{"compound": "bare Ta(110)", "system": "ordered monolayer of the thiol C7H8S (R-SH → RS* + ½ H2, R = benzyl), 4.35 molecules per nm², 2 per cell", "method": "BEEF-vdW on rev-vdW-DF2 geometries", "remark": "this kind of calculation missed its lab check; such changes were mostly too negative; a packing with broken molecules is lower, so the layer may not last", "ΔΦ [eV]": -1.81}
{"compound": "bare monoclinic ZrO2(001)", "system": "ordered monolayer of the carboxylic acid C9H18O2 (R-COOH → RCOO* + H*, R = octyl, H* on a surface anion), 2.48 molecules per nm², 2 per cell", "method": "r2SCAN+rVV10 on rev-vdW-DF2 geometries", "remark": "this kind of calculation missed its lab check; such changes were mostly too negative; the surface may rebuild to a lower form; includes a rearrangement of the surface", "ΔΦ (vacuum level shift, no band bending) [eV]": -1.42}
{"compound": "clean Pt(111)", "system": "ordered monolayer of the amine C6H7N (R-NH2 → RNH2*, R = phenyl), packing density 5 molecules/nm², 2 per supercell", "method": "BEEF-vdW on rev-vdW-DF2 geometries", "remark": "this kind of calculation missed its lab check; such changes were mostly too negative; not every molecule is bonded to the surface", "ΔΦ [eV]": -2.00}
{"compound": "clean Nb(110)", "system": "ordered monolayer of the carboxylic acid C13H26O2 (R-COOH → RCOO* + ½ H2, R = dodecyl), packing density 5.21 molecules/nm², 2 per supercell", "method": "BEEF-vdW on rev-vdW-DF2 geometries", "remark": "this kind of calculation missed its lab check; such changes were mostly too negative; a carboxylate has bent over, and binds through its carbon too", "ΔΦ [eV]": -0.99}
{"compound": "clean Al(111)", "system": "ordered monolayer of the thiol C11H24OS (R-SH → RS* + ½ H2, R = 11-hydroxyundecyl), packing density 4.84 molecules/nm², 1 per supercell", "method": "optB88-vdW on rev-vdW-DF2 geometries", "remark": "this kind of calculation missed its lab check; such changes were mostly too negative; noisy by about 0.05 eV; a thicker slab binds a little more weakly", "ΔΦ [eV]": -0.64}
{"compound": "clean Ru(0001)", "system": "ordered monolayer of the carboxylic acid C7H5F9O2 (R-COOH → RCOO* + ½ H2, R = 1H,1H,2H,2H-perfluorohexyl), packing density 3.17 molecules/nm², 2 per supercell", "method": "rev-vdW-DF2", "remark": "this kind of calculation missed its lab check; such changes were mostly too negative", "ΔΦ [eV]": 0.53}
{"compound": "bare rutile SnO2(110)", "system": "ordered monolayer of the carboxylic acid C12H25NO2 (R-COOH → RCOO* + H*, R = 11-aminoundecyl, H* on a surface anion), packing density 3.11 molecules/nm², 2 per supercell", "method": "rev-vdW-DF2", "remark": "this kind of calculation missed its lab check; sensitive to the slab's thickness; such changes were mostly too negative", "ΔΦ (vacuum level shift, no band bending) [eV]": -2.50}
{"compound": "pristine α-Al2O3(1-102)", "system": "ordered monolayer of the phosphonic acid C4H11O3P (R-PO(OH)2 → RPO3H* + H*, R = butyl, H* on a surface anion), packing density 2.74 molecules/nm², 2 per supercell", "method": "rev-vdW-DF2", "remark": "this kind of calculation missed its lab check; such changes were mostly too negative; protons moved, so the layer isn't quite the equation's product", "ΔΦ (vacuum level shift, no band bending) [eV]": -0.51}
{"compound": "bare rutile TiO2(110)", "system": "ordered monolayer of the alcohol C12H26O (R-OH → RO* + H*, R = dodecyl, H* on a surface anion), packing density 5.23 molecules/nm², 2 per supercell", "method": "BEEF-vdW on rev-vdW-DF2 geometries", "remark": "this kind of calculation missed its lab check; sensitive to the slab's thickness; such changes were mostly too negative; not every molecule is bonded to the surface; protons moved, so the layer isn't quite the equation's product", "ΔΦ (vacuum level shift, no band bending) [eV]": -1.61}
{"compound": "pristine (10-10) face of GaN", "system": "ordered monolayer of the carboxylic acid C7H6O2 (R-COOH → RCOO* + H*, R = phenyl, H* on a surface anion), packing density 4.06 molecules/nm², 2 per supercell", "method": "optB88-vdW on rev-vdW-DF2 geometries", "remark": "this kind of calculation missed its lab check; such changes were mostly too negative", "ΔΦ (vacuum level shift, no band bending) [eV]": -1.29}
{"compound": "bare rutile GeO2(110)", "system": "ordered monolayer of the carboxylic acid C5H10O2 (R-COOH → RCOO* + H*, R = butyl, H* on a surface anion), packing density 3.74 molecules/nm², 2 per supercell", "method": "rev-vdW-DF2", "remark": "this kind of calculation missed its lab check; sensitive to the slab's thickness; such changes were mostly too negative", "ΔΦ (vacuum level shift, no band bending) [eV]": -2.41}
{"compound": "bare Rh(111)", "system": "ordered monolayer of the carboxylic acid C13H23F3O2 (R-COOH → RCOO* + ½ H2, R = 12,12,12-trifluorododecyl), 4.02 molecules per nm², 1 per cell", "method": "BEEF-vdW on rev-vdW-DF2 geometries", "remark": "this kind of calculation missed its lab check; such changes were mostly too negative", "ΔΦ [eV]": 0.00}
{"compound": "bare TiN(100)", "system": "ordered monolayer of the alkyne C8H6 (R-C≡CH → RCC* + ½ H2, R = phenyl), 3.2 molecules per nm², 2 per cell", "method": "BEEF-vdW on rev-vdW-DF2 geometries", "remark": "this kind of calculation missed its lab check; such changes were mostly too negative", "ΔΦ [eV]": 1.06}